DFT results

Calculations on Ta3Ir2PdGaIn2 (#38) with DFT-r2SCAN yield a mean atomic volume of 17 Å3/atom.

With CHGNet 0.3.0 (machine-learned potential), we obtain for TiVO4 (#119) a mean atomic volume of 12 Å3/atom.

Calculations on a (11-20)-oriented surface of Ti3TaGa2C2 (#156) (7.6 Å film) with DFT (LDA) yield a density of electronic states g(E) within roughly 0.2 eV on either side of the Fermi level of 0.659 states/eV per atom.

With DFT (LDA), we obtain for an In substitutional on Cd (InCd) (site 2 of 3) in ordered Mg0.5Cd0.5S (#156) (1 in 9) (remark: doubtful: it includes the strain energy of another functional's geometry) a substitutional energy of 1.0 eV.

Calculations on a (110)-oriented surface of TaWGe2Si2 (#123) (11.6 Å film) with SevenNet-l3i5 (machine-learned potential) yield an E_surf of 1.2 J m⁻².

With vdW-DF2, we obtain for ordered Ta0.5Nb0.5Mo (#47) a density of electronic states g(E) within roughly 0.4 eV on either side of the Fermi level of 0.724 states/eV per atom.

Calculations on a (010)-oriented surface of ordered Sn0.5Ge0.5Se0.5Te0.5 (#160) (6.3 Å film) with HISS yield an E_vac − E_CBM of 4.1 eV.

With DFT-r2SCAN, we obtain for a neutral Ni-on-Au antisite in Au2Ni3Sn2 (R-3m) (28-atom cell, from the pure elements) a defect formation enthalpy ΔHf of 0.4 eV.

With DD-RSH-CAM, we obtain for delafossite CuAlO2 (R-3m) a calculated maximum bandgap in the neighbourhood of the Fermi energy of 4.435 eV and a calculated HOMO-LUMO gap of 4.435 eV.

Calculations on a (010)-oriented surface of ordered Sn0.25Ge0.75Se0.75Te0.25 (#8) (10.1 Å film) with DFT-r2SCAN yield an average nearest-neighbor distance ⟨dNN⟩ of 2.560 Å, a film thickness t from the outermost nuclear positions of 8.290 Å and a minimum interatomic distance of 2.322 Å.

Calculations on a neutral C interstitial in Ti8Sn (I4/mmm) (27-atom cell, Sn-rich) with PET-OMAD-S (machine-learned potential) yield a defect formation enthalpy ΔHf of -1.5 eV.

Calculations on a (11-20)-oriented surface of Co3PtNi2 (#156) (6.4 Å film) with DFT-r2SCAN yield an electron work function of 4.6 eV.

With rev-vdW-DF2, we obtain for ordered WS1.5Se0.5 (#8) a mean atomic volume of 19 Å3/atom.

With DFT-HSE06, we obtain for a Sn substitutional on vanadium (Sn_V) in Ca3V2O8 (calcium orthovanadate) (#12) (1 in 8) a unit-cell parameter a of 10.18 Å, a length of lattice vector b of 5.595 Å, a lattice constant c of 6.713 Å, an avg. dopant–NN distance (4 neighbors) of 1.942 Å and a volume change per atom of 3.053 %.

With DFT-PBEsol, we obtain for ordered Mg0.25Zn0.75S0.25Te0.75 (#38) a calculated maximum bandgap in the neighbourhood of the Fermi energy of 0.421 eV and a calculated HOMO-LUMO gap of 0.421 eV.

With PET-OMat-S (machine-learned potential), we obtain for a (110)-oriented surface of CoPt2 (#141) (4.0 Å film) an E_surf of 2.1 J m⁻².

Calculations on Cu substituting for Mn in MnGa4 (R-3m) (1 in 6) with DFT-PBEsol yield a density of electronic states g(E) within roughly 0.4 eV on either side of the Fermi level of 0.448 states/eV per atom, a DOS spin polarization near EF of 11.24 %, a net spin magnetisation per cell of 2.942 μB and a max. atomic spin moment ms of 1.250 μB.

Calculations on Mg3Cd2ZnSe6 (#156) with r²SCAN+D3(BJ) yield a calculated maximum bandgap in the neighbourhood of the Fermi energy of 1.751 eV and a calculated HOMO-LUMO gap of 1.751 eV.

Calculations on a Se substitutional on S (SeS) (site 2 of 5) in Hf2TaS5Te (#1) (1 in 20) with r²SCAN+rVV10 (remark: doubtful: the cells may differ in a second way, such as a distortion that only some of them made, so their differences needn't come from the stated change) yield a density of electronic states g(E) within roughly 0.4 eV on either side of the Fermi level of 0.247 states/eV per atom.

With PET-MAD-S 1.6 (machine-learned potential), we obtain for Li3AcBi2 (P-3m1) a minimum optical phonon frequency ω_min at the Γ point (imaginary modes negative) of 59.19 cm^-1.

With PET-OMat-S (machine-learned potential), we obtain for a La substitutional on Eu (LaEu) in EuFe2Si2 (#139) (1 in 5) a substitutional energy of -0.5 eV.

Calculations on a neutral Ge vacancy (4-fold site) in LiLaGe2 (Pnma) (32-atom cell) with HSE12s yield a density of electronic states g(E) within roughly 0.4 eV on either side of the Fermi level of 0.254 states/eV per atom.

With DFT-PBEsol, we obtain for a (010)-oriented surface of MgCd5Te6 (#8) (20.6 Å film) an E_vac − E_CBM of 4.1 eV.

Calculations on a Mo substitutional on Ta (MoTa) in TaFeGe (#186) (1 in 12) with r²SCAN+rVV10 (remark: doubtful: it includes the strain energy of another functional's geometry) yield a substitutional energy of 0.8 eV.

With r²SCAN+D3(BJ), we obtain for C substituting for N in Hf5BN4 (I4/m) (1 in 12) a substitutional energy of 1.4 eV.

Calculations on Ta5Cu4Ge4 (#2) with r²SCAN+SOC yield a density of electronic states g(E) within roughly 0.4 eV on either side of the Fermi level of 0.274 states/eV per atom.

With DFT-r2SCAN, we obtain for a neutral Si vacancy (next to 1 C) in Si6CGe5 (C222) (24-atom cell) a largest displacement of a host atom of 0.483 Å.

With DFT (LDA), we obtain for a (010)-oriented surface of Cu2SnS3 (dicopper tin trisulfide) (#44) (17.1 Å film) a density of electronic states g(E) within roughly 0.2 eV on either side of the Fermi level of 0.047 states/eV per atom.

Calculations on a (11-20)-oriented surface of SrIr2CuGa4 (#166) (4.2 Å film) with DFT-HSE06 (remark: doubtful: it includes the strain energy of another functional's geometry) yield an E_surf of 1.0 J m⁻².

Calculations on the neutral H interstitial (H_i) in Au2Bi3 (#194) (30-atom cell, Au-rich) with DFT-HSE06 (remark: doubtful: it includes the strain energy of another functional's geometry) yield a defect formation enthalpy ΔHf of 0.9 eV.

With DFT-PBEsol, we obtain for Cu substituting for Pt in Ru5Pt4 (I4/mmm) (1 in 12) a substitutional energy of 0.8 eV.

Calculations on an In substitutional on Sn (InSn) (next to 6 S) in Sn3PtS7Se (#8) (1 in 6) with DFT (LDA) (remark: doubtful: it includes the strain energy of another functional's geometry) yield a substitutional energy of 0.7 eV.